Computed values

[r²SCAN] Ga4GeSb2Se in No. 121: interband spacing to the next-higher band at the electron band edge = 1.15 eV, minimum VB1–VB2 splitting over states near the VBM = 0.00 eV, lowest hole effective mass in any crystal direction = 0.35 m0, hole effective mass in the heaviest direction = 0.41 m0, absolute VBM offset between spin channels = 0.00 eV, energy separation between the highest and second-highest valence bands at the VBM k-point = 0.00 eV
[r²SCAN+rVV10] Li2CdGeO4 in Pmn21: interband spacing to the next-higher band at the electron band edge = 2.83 eV, minimum VB1–VB2 splitting over states near the VBM = 0.00 eV, lowest hole effective mass in any crystal direction = 1.20 m0, hole effective mass in the heaviest direction = 11.39 m0, absolute VBM offset between spin channels = 0.00 eV, energy separation between the highest and second-highest valence bands at the VBM k-point = 0.00 eV